DFT results

formula	symmetry	case	functional	remark	result
reaction 2 Ni(iPr-dad)2(g) + 3 AlH3(N(CH3)3)(g) → Ni2Al3(s) + 3 N(CH3)3(g) + 32/3 CH3CCH(g) + 19/6 H2(g) + 8 NH3(g)	-	iPr-dad: 1,4-diisopropyl-1,4-diazabutadiene	rev-vdW-DF2	this method missed its lab check, putting depositions too far uphill	electronic energy change of the reaction, ΔE 17.00 eV; reaction free energy at 200 °C with each gas at 1 bar 0.18 eV; reaction free energy at 300 °C with each gas at 1 bar -3.05 eV; reaction free energy at 400 °C with each gas at 1 bar -6.27 eV
Si3Ge (P-4m2) doped with arsenic to 1.9×10²⁰ cm⁻³ (0.521% of the silicon sites)	-	ordered alloy, periodic array of neutral dopants, site beside 2 Si and 2 Ge, at the undoped r2SCAN lattice, site symmetry mm2, no spin-orbit coupling	r2SCAN meta-GGA	not checked against measurements; another form is close in energy, and other methods may prefer it	carrier group velocity at the Fermi surface divided by that of the pristine host band, corrected for the array's zone folding 0.98; spectral weight of the unfolded band at the Fermi surface 97 %; As-derived fraction of the band at the Fermi level E_F 1.4 %; host band weight on the substitution site before doping (at the Fermi surface) 0.4 %
the reaction Cu(hfac)(cod)* → Cu(cyclo[CH2CH2CHCHCH2CHCHCH])(hfac)* + H* on Al-terminated θ-CuAl2(001) precovered with 3.8 C2H5 per nm²	-	1.83 nm² cell, cod: 1,5-cyclooctadiene, hfac: hexafluoroacetylacetonate	rev-vdW-DF2	this method missed its lab check on clean surfaces' barriers; the layer rearranges into a higher form than its reference, and a lower one may exist; an adsorbed state may be short-lived; it may split as it lands; the surface itself rearranges	activation energy from the adsorbed reactant 1.43 eV
gas-phase abstraction Al(N(CH3)2)3 + O → Al(CH3NCH2)(N(CH3)2)2 + OH	-	-	PW6B95-D3(BJ)//ωB97X-D3(BJ)	the same calculation in ωB97M-V missed its lab check on activation energies; the saddle lies below the separated products	activation enthalpy at 298 K relative to the separated reactants on the triplet surface -196.6 kJ/mol
a-InGaZnO (In:Ga:Zn = 1:4:1)	-	O atom (bonded to 1 In and 3 Ga; 3.73 Å from the defect) at interstitial H (charge +1; as a hydroxyl; nearest metals Zn at 2.4 Å, Ga at 2.5 Å, Ga at 2.5 Å, In at 2.7 Å and In at 2.8 Å)	r2SCAN meta-GGA	not checked against measurements; a learned potential made the glass; without the cell's charged background, about 0.2 eV higher per unit of positive charge; with the core hole its sign may differ	O 1s binding energy shift in the initial-state approximation, relative to the O mean in the pristine film 0.59 eV; O 1s BE shift (initial state only, same atom, defective minus pristine) 0.15 eV
Rh(111) (clean)	-	band of the rock of CH3 bonded to N (the 3rd highest in wavenumber of 3 such; one mode per cell) at the reacting site before the step NMe2* + H* → HNMe2 (earlier: HNMe2 dissociates at a bond to H), 1.0 nm² cell	rev-vdW-DF2	not checked against measurements	integrated IR absorption intensity per cell, polarised along the surface normal 0.0 km/mol
bare Al(111)	-	ordered monolayer of the phosphonic acid C12H11O3P (R-PO(OH)2 → RPO3H* + ½ H2, R = biphenyl-4-yl), 3.63 molecules per nm², 1 per cell	BEEF-vdW on rev-vdW-DF2 geometries	not checked against measurements; a thicker slab binds a little more weakly	grafting energy per molecule from the vapour onto the ungrafted surface (favourable when negative) -2.81 eV
CaF2	#225	silver interstitial defect	DD-RSH-CAM	a lower state may be missing; less sure for a partly filled d or f shell; the carriers may be the host's own; a charge may not be stable; the host's gap may be too wide; this method missed its lab check	(2+/+) thermodynamic transition level above the valence band edge 4.19 eV; (2+/+) thermodynamic transition level below the conduction band edge 9.15 eV
OH-terminated α-cristobalite SiO2(101), 4.9 single SiOH/nm²	-	reaction O-Ru(C5H5)* + N2H4 → O-Ru(NHNH2)* + CpH (co-reactant's ligand exchange; following O-H* + RuCp2 → O-Ru(C5H5)* + CpH; the grafted Ru is bonded to one O and one OH of the surface), 1.63 nm² cell	HSE06-D3(BJ)//r²SCAN+rVV10	r2SCAN+rVV10 missed its lab check on barriers; a spin crossing wasn't calculated; the path ends above the lowest product, and the step's own rise may be far lower	overall barrier height, largest energy difference between any state and a later, higher one, counting desorption 4.01 eV
the aqueous cleavage of the Si-H bond of Si(SiH3)(OH)2-H (a cluster model of silicon) by water (helped by NH3)	-	3 further explicit waters, etchant at 1 mol/L, associative path	ωB97M-V/SMD//B3LYP-D4	this method missed its lab check	Δ‡G at 25 °C (greatest increase from the reactants or any preceding local minimum) 69.2 kJ/mol; log10 of the Eyring rate constant per bond (s⁻¹) at 25 °C and 1 M etchant 0.7; common logarithm of the per-bond second-order rate constant k_2 in L mol⁻¹ s⁻¹ (Eyring theory, 25 °C, infinite dilution) 0.7
bare W(110)	-	surface W atom (bonded to 10 W, and to 2 C of the adsorbate; level with the adsorbate-free surface's top heavy atom; one of 2 alike) beside intact adsorbed HfCp(NMe2)3, coverage 0.88 per nm²	PBEsol ΔSCF on r²SCAN+rVV10 geometries	its lab check passed, but had no case like this; partly dissociated, with a bond stretched by over 18%	W 4f7/2 core-level binding energy (CLBE, Fermi-level reference, aligned to one measured peak) 31.03 eV; W 4f7/2 core-level shift with respect to the substrate line -0.36 eV
dissociative electron attachment to gas-phase Cr(CO)4(NH3) producing Cr(CO)4⁻ and NH3	-	-	B2GP-PLYP-D3(BJ)//ωB97X-D3(BJ)	not checked against measurements; spin-contaminated	thermodynamic energy threshold E_thr at 0 K -0.15 eV